r²SCAN predicts that the Σ65 (11 3 0)[001] symmetric tilt grain boundary in bcc Ta has a closest Ta-Ta approach of 2.63 Å.